zb-Al0.67Sc0.33N:Zn,Ti with Zn on 4.17% and Ti on 4.17% of cation sites, unstressed, disorder represented by a single Al28Sc16Ti2Zn2N48 quasirandom cell / r2SCAN+rVV10 / volume per cation 23.52 Å3
gaseous cyclo[CH2CH2CH2CH2CH2CH2], 10 Pa in a N2 background of 100 Pa / unimolecular rate theory on ωB97M(2)//PBE0-D3(BJ) (remark: the same calculation in ωB97M-V missed its lab check on main-group rates; faster routes may be missing) / log10 of the upper limit to the total single-step unimolecular decomposition rate in s⁻¹ at 100 °C -40.2 / log10 of the upper limit to the total single-step unimolecular decomposition rate in s⁻¹ at 200 °C -27.9 / log10 of the upper limit to the total single-step unimolecular decomposition rate in s⁻¹ at 300 °C -19.8 / log10 of the upper limit to the total single-step unimolecular decomposition rate in s⁻¹ at 400 °C -14.1 / T at which k_uni,max = 0.01 s⁻¹ (upper bound, all one-step unimolecular decomposition channels) 800 °C
AlTiN2 (I4_1/amd, #141), O bound to the N vacancy, O coordination: 3 Al + 3 Ti / r2SCAN (remark: not checked against measurements) / binding energy of interstitial oxygen to the vacancy excluding ZPE (positive for attraction) 6.41 eV / Eb of interstitial O to the vacancy (with ZPE, Eb > 0 for attraction) 6.42 eV
methyl-functionalized amorphous SiO2 (model of SiOCH) with 2.8 Si-CH3/nm² and 1.4 OH/nm², MoCl5 adsorbed on a full inhibitor layer of bis(dimethylamino)dimethylsilane (bound by SiMe2(NMe2)2 + H* → SiC4H12N* + C2H7N; 0.7 per nm²), 1.45 nm² supercell / HSE06-D3(BJ)//r2SCAN+rVV10 (remark: not checked against measurements; its electronic state is in doubt; one patch of a glass that a learned potential made; the adsorbed precursor is ionized, so this holds only at about one per cell; the slab may have a lower form) / energy change on adsorption of the intact molecule (negative if bound) -0.93 eV
amorphous phase of In-Ga-Zn-O with 1:2:1 cation stoichiometry, Ga atom (neighbours O at 1.83, 1.85 and 1.89 Å; H at 1.61 Å; nearest metal Ga at 2.98 Å; 1.61 Å from the defect) at an O vacancy holding one H (charge +1; as H on metal; the missing O was bonded to 1 In, 2 Ga and 1 Zn; nearest metals Ga at 1.8 Å, In at 2.0 Å, Ga at 2.5 Å, Zn at 2.6 Å and Ga at 3.7 Å) / HSE06 on r2SCAN geometries (remark: such values missed their lab check; a learned potential made the glass) / ⁷¹Ga quadrupole coupling C_Q (eQV_zz/h) 16.7 MHz / electric-field-gradient (EFG) asymmetry η 0.12
a-Al2O3 with an OH site density of 7.2 sites/nm², reaction O-H* + Mo(PhEt)2 → O-Mo(PhEt)(PhEt·H)* (Mo(PhEt)2 = bis(ethylbenzene)molybdenum) at a full inhibitor layer of acetylacetone (enol) (bound by Hacac + OH* → C5H7O2* + H2O; 3.6 per nm²), 1.11 nm² supercell / r2SCAN+rVV10 (remark: one patch of a glass that a learned potential made; the slab has a lower form) / dTS(H–C), reacting atoms 1.49 angstrom / dTS(Mo–O), reacting atoms 2.36 angstrom / dTS(O–H), reacting atoms 1.23 angstrom / dTS(Mo–C), reacting atoms 2.98 angstrom
CH3NCN* → CH3N* + CN* on Si-terminated CoSi2(111) / rev-vdW-DF2 (remark: not checked against measurements) / surface reaction energy ΔE, each adsorbate in its own cell 0.46 eV
clean RuAl(110) surface, intact adsorbed CH3, adsorption density 1.00 nm⁻² / r2SCAN on r2SCAN+rVV10 geometries / WF after adsorption 4.46 eV
ZnO (zinc monoxide), As_O, charge +1, spin 1, about C1 symmetry, nucleus: Zn with 3 O at 1.93 to 1.94 Å and 1 As at 2.47 Å, 2.47 Å from the atom with the most spin / HSE06 (remark: the isotropic part lacks core polarization) / ⁶⁷Zn HFC tensor eigenvalue of least magnitude -1.88 MHz / intermediate-magnitude principal value of the ⁶⁷Zn hyperfine tensor -14.4 MHz / largest-magnitude principal value of the ⁶⁷Zn hyperfine tensor -14.7 MHz
an isolated pair of neutral Ne and Ta atoms, lowest electronic state found, relative to the separate atoms / scalar-relativistic LDA (remark: not checked against measurements; lacks spin-orbit coupling, which matters here) / interaction energy ΔE_int at 2.4 Å 0.102 eV / interaction energy ΔE_int at 2.6 Å 0.026 eV / interaction energy ΔE_int at 2.8 Å -0.013 eV / interaction energy ΔE_int at 3 Å -0.032 eV
gaseous Zr(vinyl)Cl3⁻, doublet, anion of: trichloro(vinyl)zirconium / ωB97X-D3(BJ) / ∠(Cl–Zr–Cl)_max 128 degrees
slab model of the monoclinic HfO2 (110) surface (P21/c, free-standing, 8 cation layers), NH-for-O exchange at a coverage of 1 per 38 Å² on each surface / r2SCAN+rVV10 (remark: not checked against measurements) / mean cation–NH bond distance for 3-fold coordinated NH at the surface 2.21 angstrom / average Bader charge on surface NH groups coordinated to 3 metal atoms -1.20 e / average bond length d_avg of surface O coordinated to 2 metal atoms 1.98 angstrom / mean QTAIM charge of surface O with 2 nearest-neighbour cations -1.25 e / average bond length d_avg of surface O coordinated to 3 metal atoms 2.09 angstrom / mean QTAIM charge of surface O with 3 nearest-neighbour cations -1.31 e
gaseous AsOI2, name: diiodooxoarsenic / B2GP-PLYP-D3(BJ)//ωB97X-D3(BJ) (remark: not checked against measurements; probably a little low, as the bonds to iodine come out too short) / vertical electron affinity (VEA) 3.56 eV / vertical detachment energy (VDE) of the anion 4.41 eV
amorphous phase of In-Ga-Zn-O with 3:2:1 cation stoichiometry, In atom (neighbours O at 2.14, 2.16, 2.17 and 2.27 Å; H at 1.79 Å; nearest metal Ga at 2.98 Å; 1.79 Å from the defect) at an O vacancy holding two H (charge +2; as one H on metal and a hydroxyl; the missing O was bonded to 2 In and 1 Zn; nearest metals In at 1.9 Å, Zn at 2.3 Å, In at 2.6 Å, Ga at 2.9 Å and Ga at 3.3 Å) / r2SCAN ΔSCF (remark: not checked against measurements; a learned potential made the glass; without the cell's charged background, about 0.2 eV higher per unit of positive charge) / In 3d chemical shift in binding energy, referenced to the average of all In sites in the defect-free film 0.59 eV
Al2Au3Sr (Pnma, #62), r2SCAN-relaxed structure, b < c < a / r2SCAN / ρ₀λ product along a (constant mean free path approximation) 25.6 ×10⁻¹⁶ Ω m² / product of bulk resistivity and electron mean free path for current along b, with constant mean free path 19.7 ×10⁻¹⁶ Ω m² / product of bulk resistivity and electron mean free path for current along c, with constant mean free path 22.2 ×10⁻¹⁶ Ω m² / ρλ (constant λ, from direction-averaged σ) 22.3 ×10⁻¹⁶ Ω m²
non-crystalline Ga-Zn oxide of metal composition Ga:Zn = 1:1, O atom (bonded to 3 Ga; 2.74 Å from the defect) at interstitial H (charge -1; as H on metal; nearest metals Zn at 1.6 Å, Ga at 2.2 Å, Ga at 2.4 Å, Ga at 2.9 Å and Ga at 3.0 Å) / r2SCAN (remark: such values missed their lab check; a learned potential made the glass; usually not the lowest form at this charge) / ¹⁷O quadrupole coupling constant (C_Q) 5.81 MHz / electric-field-gradient (EFG) asymmetry η 0.17
AlN glass, one Ne atom, most stable site in a single supercell, center 2.47 Å from the nearest unperturbed host atom, shortest guest–host distance d(Ne–Al) = 2.52 Å, static / r2SCAN+rVV10 (remark: a learned potential made the glass) / Bader charge on Ne -0.08 e / maximum host-atom displacement 0.06 angstrom / glass-network distortion energy ΔE_dist 0.04 eV
gas-phase ion-pair formation e⁻ + FeCpCl(CO) → FeCp(CO)⁺ + Cl⁻ + e⁻ / B2GP-PLYP-D3(BJ)//ωB97X-D3(BJ) (remark: not checked against measurements; a ground state's spin is unsure) / Eth (thermochemical, 0 K) 6.88 eV
V2N (P-31m), dissolved Al, rich limits set by the pure elements or spontaneous vacancies, ignoring other compounds / optB86b-vdW on r2SCAN geometries (remark: not checked against measurements) / Q_int (equilibrium, V-rich, from the most stable site) 5.29 eV / Q_int (equilibrium, N-rich, from the most stable site) 6.93 eV
diamond cubic Si (Fd-3m), Tl on Si's site / HSE06 (remark: spin-orbit coupling matters here, and is left out; may be too deep; not checked against measurements) / acceptor ionization energy (0/-) 0.40 eV / transition level ε(0/-) measured down from the CBM 0.74 eV; vs observed: Si (Fd-3m): defect level above the valence band 0.23 eV (for Tl, acceptor, thermal ionization energy), defect level above the valence band 0.26 eV (for Tl, acceptor, thermal activation energy)
slab model of the monoclinic ZrO2 (011) surface (P21/c, free-standing, 8 cation layers), O → 2 F substitution, 3 per 38 Å² on each side / r2SCAN+rVV10 (remark: not checked against measurements; the k-mesh can miss a band edge) / mean electron affinity χ of the two faces, referenced to the bulk conduction band minimum 5.50 eV
PdGa5 (I4/mcm), r2SCAN structure / LAK / Sharvin conductance per unit area through the (001) plane 0.516 ×10¹⁵ S/m² / Sharvin conductance per unit area through the (100) plane 0.251 ×10¹⁵ S/m² / Sharvin conductance per unit area through the (110) plane 0.241 ×10¹⁵ S/m² / Sharvin conductance per unit area through the (101) plane 0.369 ×10¹⁵ S/m² / Sharvin conductance per unit area through the (111) plane 0.333 ×10¹⁵ S/m²
dissociation of adsorbed POF3 into adsorbed PF3 and O on Ir(111) / rev-vdW-DF2 (remark: not checked against measurements) / surface reaction energy ΔE, each adsorbate in its own cell -0.75 eV
the gas-phase dissociative electron attachment e⁻ + C2F5CN → CF2CN + CF3⁻, parent molecule: pentafluoropropionitrile / ωB97M-V//ωB97X-D3(BJ) (remark: not checked against measurements) / Eth (thermochemical, 0 K) 1.90 eV
the gas-phase reaction W(OH)6 → W(OH)5 + OH / a collision-limit estimate on PBE0-D3(BJ) (remark: not checked against measurements) / upper-limit estimate of log10(k∞ / s⁻¹) at T = 200 °C -15.7 / upper-limit estimate of log10(k∞ / s⁻¹) at T = 300 °C -9.8 / upper-limit estimate of log10(k∞ / s⁻¹) at T = 400 °C -5.6
clean Ru(0001) surface, reaction RuO4 → RuO3* + O* at a full inhibitor layer of N,N-dimethylaniline (bound by PhNMe2 → C8H10N* + ½ H2; 1.9 per nm²), less one molecule per cell,, 1.57 nm² supercell / rev-vdW-DF2//r2SCAN+rVV10 (remark: not checked against measurements; an unconfirmed saddle; its electronic state is in doubt) / ΔETS (vs. separated reactants) -4.92 eV / change in transition-state energy due to the inhibitor (inhibited − uninhibited, most favorable site on each) -0.38 eV
ZnInGaO4 (IGZO) (R3m, #160), P_In, ordered cell, defect charge +2 / r2SCAN / phosphorus–oxygen distance for the 3 closest oxygen neighbors 1.77 angstrom / stretching force constant between phosphorus and each of its 3 nearest oxygen atoms 1.0 eV/Å² / distance from P to each of its 4th through 6th closest O neighbors 1.79 angstrom / P–O stretching force constant for the 4th to 6th nearest O atoms 0.0 eV/Å²
zinc-blende InP (F-43m), Li on In's site, with the pure elements as reservoirs / HSE06 (remark: not checked against measurements) / energy of defect formation with the Fermi level at the gap centre 1.27 eV / most stable charge state with the Fermi level at midgap -2 e / charge-state -1 formation energy (EF at the VB maximum) 2.33 eV / charge-state -2 formation energy (EF at the VB maximum) 2.69 eV
wurtzite Al0.67Sc0.33N with B on 16.7% of the cation sites, (0001) film at 0% biaxial strain, one quasi-random Al24Sc16B8N48 cell, single domain / LDA (remark: the same calculation in r2SCAN+rVV10 missed its lab check) / effective piezoelectric coefficient d33,f of a clamped film along the film normal 15.41 pm/V
hydrogen-free silicon oxycarbide glass with 9 atomic percent carbon (simulated as Si42C10O64), one triplet O2 molecule, energetically preferred site in one glass model, centered 3.1 Å from the nearest atom of the unperturbed network, closest approach O–O at 3.02 Å / rev-vdW-DF2 on r2SCAN+rVV10 geometries (remark: not checked against measurements; the glass is a bond-switching model; the search can miss sites where the gas takes an electron or reacts) / energy of solution from the gas phase (negative if energetically favourable) -0.24 eV
beta-Si3N4 (P63/m), Si on N's site next to a vacancy of N, on the N site with 3 Si neighbours at a mean 1.73 Å and the N site with 3 Si neighbours at a mean 1.74 Å, net spin 0 μB at charge +2 and 1 μB at charge +1, in a metastable form at charge +1 / r2SCAN / configuration coordinate displacement ΔQ for the +2/+1 transition 2.10 amu^½ Å / max. atomic displacement, +2/+1 0.24 angstrom
In2O3 in the amorphous phase, O atom (bonded to 3 In at 2.06 to 2.16 Å), quenched structure 3, no defects / HSE06 on r2SCAN geometries (remark: such values missed their lab check; a learned potential made the glass) / ¹⁷O quadrupole coupling constant (C_Q) -5.24 MHz